Computed values

At the r2SCAN level, Hg substituting for Zn in ScAuZnIn (F-43m) (1 in 8) shows an energy of substitution of 0.16 eV. According to MACE-MPA-0 (machine-learned potential), a sulfur atom occupying a selenium lattice site (S_Se) in ordered Mg0.25Hg0.75Se0.5Te0.5 (Cmm2) (1-in-8 replacement) has an energy of substitution of 0.01 eV. At the PET-OMat-S (machine-learned potential) level, Fe substituting for Co in CoGaGe (Pnma) (1 in 8) shows an energy of substitution of 0.30 eV. According to HSE06, a tantalum atom occupying a hafnium lattice site (Ta_Hf) in TlCuHfS3 (Cmcm) (1-in-6 replacement) (remark: doubtful: it includes the strain energy of another functional's geometry) has an energy of substitution of 2.83 eV. According to MACE-MPA-0 (machine-learned potential), a manganese atom occupying a cadmium lattice site (Mn_Cd) (site 2 of 4) in Mg2Cd4S5Se (Cm) (1-in-12 replacement) has an energy of substitution of 0.16 eV. According to PET-OMat-S (machine-learned potential), W substituting for V in Ta6VRu (I4/mmm) (1 in 4) has an energy of substitution of -0.14 eV. According to PBEsol, a carbon atom occupying a phosphorus lattice site (C_P) (site 1 of 2) in In2Al2NP3 (Pmm2) (1-in-12 replacement) has an energy of substitution of 2.41 eV. According to HSE06, a strontium atom occupying an yttrium lattice site (Sr_Y) (8-fold site) in Y3TaO7 (Cmcm) (1-in-12 replacement) (remark: doubtful: the cell's symmetry or starting geometry may have kept it from a lower structure) has an energy of substitution of 4.71 eV. At the optB88-vdW level, Zr substituting for Lu in LiLuPdGe (F-43m) (1 in 8) (remark: doubtful: it includes the strain energy of another functional's geometry) shows an energy of substitution of 0.77 eV. At the PBEsol level, a selenium atom occupying a sulfur lattice site (Se_S) (4-fold site) in LaScNiS3 (P21/m) (1-in-12 replacement) shows an energy of substitution of 0.48 eV. At the PET-MAD-S 1.6 (machine-learned potential) level, an arsenic atom occupying a phosphorus lattice site (As_P) in GaAl2PSb2 (Cm) (1-in-6 replacement) shows an energy of substitution of 0.08 eV. According to LDA, a magnesium atom occupying a cobalt lattice site (Mg_Co) in C15 TiCo2 (1-in-16 replacement) (remark: doubtful: it includes the strain energy of another functional's geometry) has an energy of substitution of 1.83 eV. At the LDA level, a tungsten atom occupying a vanadium lattice site (W_V) in hexagonal VB2 (1-in-8 replacement) (remark: doubtful: it includes the strain energy of another functional's geometry) shows an energy of substitution of 1.80 eV. At the PET-MAD-S 1.6 (machine-learned potential) level, a potassium atom occupying a lanthanum lattice site (K_La) (next to 2 S, 1 Sn and 3 Te) in ordered La3SnTe1.5S0.5 (P-1) (1-in-18 replacement) shows an energy of substitution of 0.92 eV. At the LDA level, an indium atom occupying a silicon lattice site (In_Si) in β-ZrSi (1-in-12 replacement) (remark: doubtful: it includes the strain energy of another functional's geometry) shows an energy of substitution of 1.82 eV. According to PBEsol, an indium atom occupying a copper lattice site (In_Cu) in chalcopyrite CuBSe2 (1-in-10 replacement) has an energy of substitution of 2.55 eV. According to SCAN+rVV10, Hf substituting for Sc in Sc3MoO6 (R-3) (1 in 12) (remark: doubtful: it includes the strain energy of another functional's geometry) has an energy of substitution of 1.41 eV. According to rev-vdW-DF2, Sb substituting for Se (next to 2 Nb and 1 Rh) in RhNbSe2Te2 (Pm) (1 in 8) has an energy of substitution of 1.16 eV. At the LDA level, an oxygen atom occupying a nitrogen lattice site (O_N) (site 3 of 3) in Ga4Al2N5P (R3) (1-in-10 replacement) (remark: doubtful: it includes the strain energy of another functional's geometry) shows an energy of substitution of -0.54 eV. According to PBEsol, a cobalt atom occupying a copper lattice site (Co_Cu) (site 1 of 4) in Mg3ZrCu8 (P3m1) (1-in-24 replacement) has an energy of substitution of 0.76 eV. According to mBEEF, Ca substituting for Sb in tetradymite-type Sb2SeTe2 (R-3m) (1 in 14) (remark: doubtful: it includes the strain energy of another functional's geometry) has an energy of substitution of -3.14 eV. At the PET-OMat-S (machine-learned potential) level, a gold atom occupying a hafnium lattice site (Au_Hf) in tetragonal perovskite SrHfO3 (1-in-8 replacement) shows an energy of substitution of 11.80 eV. According to r2SCAN, a palladium atom occupying a zirconium lattice site (Pd_Zr) in ZrB2 (P-3m1) (1-in-18 replacement) has an energy of substitution of 5.31 eV. At the WC level, a zinc atom occupying an aluminum lattice site (Zn_Al) (site 1 of 2) in ordered Ga0.25Al0.75As (I-42m) (1-in-15 replacement) (remark: doubtful: it includes the strain energy of another functional's geometry) shows an energy of substitution of 1.14 eV. At the r2SCAN level, a barium atom occupying a rubidium lattice site (Ba_Rb) in RbTe (Pbam) (1-in-16 replacement) shows an energy of substitution of -0.72 eV. At the HSE06 level, a zinc atom occupying a magnesium lattice site (Zn_Mg) in MgNi2Cu3 (P6/mmm) (1-in-6 replacement) (remark: doubtful: it includes the strain energy of another functional's geometry) shows an energy of substitution of 0.65 eV. At the r2SCAN level, a sodium atom occupying a lithium lattice site (Na_Li) (3-fold site) in Li2TiTeO6 (R3) (1-in-8 replacement) shows an energy of substitution of 0.88 eV. According to r2SCAN, a nickel atom occupying a ruthenium lattice site (Ni_Ru) in CrRuIr6 (P4/mmm) (1-in-4 replacement) (remark: doubtful) has an energy of substitution of 0.06 eV. According to PET-OMAD-S (machine-learned potential), Hf substituting for Sc in La3Sc2Ge3 (P63/mcm) (1 in 8) has an energy of substitution of 0.53 eV. At the r2SCAN level, a bismuth atom occupying a silicon lattice site (Bi_Si) in C40 WSi2 (1-in-18 replacement) shows an energy of substitution of 5.27 eV. According to LDA, Ta substituting for Zr in Zr2Fe2In (P4/mbm) (1 in 12) (remark: doubtful: it includes the strain energy of another functional's geometry) has an energy of substitution of 0.67 eV. At the HSE06 level, a silver atom occupying a tantalum lattice site (Ag_Ta) (3-fold site) in epsilon-TaN (P-62m) (1-in-18 replacement) shows an energy of substitution of 5.69 eV.